{"compound": "HgCoGeS4", "space_group": "I-42m, tetragonal", "method": "r2SCAN", "volume [Å³/atom]": 22.3}